Ge_Sb in monoclinic LiTl₂SbCl₆ [C2/m, #12] (site fraction 1/4) was studied in DFT (PBEsol), where its substitution energy equals 0.68 eV.
Within SevenNet-0 (machine-learned potential), Mo_Cr in orthorhombic CrFeIr₂ [Pmm2, #25] (site fraction 1/8) is found to have a substitution energy of -0.32 eV.
trigonal Zr₁₀Ga₆N [P-31m, #162] was studied in DFT (PBEsol) (remark: without LO-TO splitting), where its highest zone-center phonon frequency equals 444 cm⁻¹.
Au_Ga in full-Heusler Co₂MnGa (site fraction 1/8) was studied in DFT (PBEsol), where its substitution energy equals 2.19 eV.
tetragonal Hf₃Zr₃TiN₇ [I4mm, #107] was studied in SevenNet-l3i5 (machine-learned potential), where its formation energy equals -1.73 eV per atom.
Te substituting for Se (next to 2 Hf and 1 V) in a sheet of HfVS2Se2 (1 in 12) was studied in DFT (PBEsol) (remark: doubtful), where its work function equals 5.53 eV.
A neutral Se vacancy in MgAg2TiSe4 [I-4] (32-atom cell, from the pure elements) was studied in DFT-LDA (remark: doubtful: it includes the strain energy of another functional's geometry), where its formation energy equals 3.35 eV.
Within hybrid DFT (HSE06), the (010) surface plane of monoclinic La₂CoPtO₆ [P2₁/c, #14] (11.6 Å thin film) is found to have a calculated band gap of 1.55 eV.
The (11-20) surface plane of rhombohedral Ta₃TiC₄ [R-3m, #166] (4.7 Å thin film) was studied in MACE-MPA-0 (machine-learned potential), where its surface energy equals 3.06 J/m².
The (110) surface plane of tetragonal WRh₈ [I4/mmm, #139] (11.4 Å thin film) was studied in GAM, where its density of states within about 0.2 eV of the Fermi level equals 1.293 states/eV per atom.
Within hybrid DFT (HSE06), cubic LiScAuAl [F-43m, #216] is found to have a calculated smallest direct gap of 1.489 eV.
Within r²SCAN+D3(BJ), monoclinic BiSbSeTe₂ [Cm, #8] is found to have a volume of 31.7 Å³ per atom.